DFT results

At the r2SCAN+rVV10 level, La₃GaBr₃ (Pm3̄m) shows an ε1 at 633 nm of -0.14 and an imaginary part of the dielectric function at 633 nm of 7.7. At the r2SCAN+rVV10 level, TlLaBr (P3̄m1) shows an electron effective mass in the ab plane of 0.69 m₀ and a me*[001] of 0.82 m₀. According to r2SCAN meta-GGA, Ni₆RhGe (C2/m) has a magnetic moment at the Rh site of 0.76 μ_B. According to r2SCAN meta-GGA, LiTaO₃ (R3m) has an energy spacing of the two uppermost valence bands of 0.19 eV. According to r2SCAN+rVV10, Sr₂CaP₂ (Ibam) has a mean atoms-in-molecules (AIM) basin volume for Sr of 21.9 Å3, a mean atoms-in-molecules (AIM) basin volume for Ca of 15.1 Å3 and a mean atoms-in-molecules (AIM) basin volume for P of 45.1 Å3. According to r2SCAN+rVV10, SrYAgSe3 (Cmcm) has a shear elastic modulus of 18.6 GPa, a Young's modulus E of 49.9 GPa, a Poisson's ratio of 0.34, a density of 5.71 g/cm3, a bulk modulus under hydrostatic loading of 51.7 GPa and an AU of 7.0. At the r2SCAN meta-GGA level, RhPtIn2 (P4/mmm) shows a wavelength of the reflectance dip of 600 nm and a R at the reflectance dip of 41 %. According to r2SCAN meta-GGA, Ti₂GaSb₃ (P4̄m2) has an ωp of 3.54 eV, an rms electron group velocity at EF of 4.85 ×10⁵ m/s, a λ × ρ0 of 20.5 ×10⁻¹⁶ Ω m², a min. plasma freq. of 1.72 eV, a ħω_p (max) of 4.17 eV and a figure of merit ρλ along the optimal transport axis of 14.9 ×10⁻¹⁶ Ω m².